* Li5CuS3 (P3m1): r2SCAN average volume per atom 15 Å³/atom